Computed values

| formula | system | theory | remark | O 1s core ionization energy (relative to the vacuum level of the surface with no adsorbate, calibrated using one experimental peak) [eV] | O 1s relative binding energy (substrate line set to zero) [eV] |
|---|---|---|---|---|---|
| (101) surface of α-cristobalite SiO$_{2}$ with a single-silanol density of 4.9 nm⁻² | O atom (in CH3Cl3MoO; bonded to C and Mo) of the adsorbed product of the step O-MoCl4* + MeOH → O-MoCl3(OMe)* + HCl (earlier: MoCl5 binds at O-H and loses Cl as HCl), areal coverage of 0.61 per square nanometer | HSE06 ΔSCF on r²SCAN+rVV10 geometries | its lab check passed, but had no case like this; the product may have lower forms | 538.15 | 0.19 |
| surface-hydroxylated m-HfO$_{2}$($\bar{1}$11) (2.3 OH_t and 2.3 OH_br per nm²) | surface O atom (bonded to 2 Hf, and to C of the adsorbate; 0.7 Å below the adsorbate-free surface's top heavy atom) beside intact adsorbed Mo(CO)6, areal coverage of 0.76 per square nanometer | PBEsol ΔSCF on r²SCAN+rVV10 geometries | its lab check passed, but had no case like this; a bond of the surface opens | 536.77 | 1.42 |
| clean α-Al$_{2}$O$_{3}$(0001) surface | surface O atom (bonded to 2 Al, and to Si of the adsorbate; 0.3 Å above the adsorbate-free surface's top heavy atom) beside intact adsorbed SiF4, areal coverage of 0.73 per square nanometer | HSE06 ΔSCF on r²SCAN+rVV10 geometries | its lab check passed, but had no case like this; partly dissociated, with a bond stretched by over 18%; a bond of the surface opens | 537.59 | 2.35 |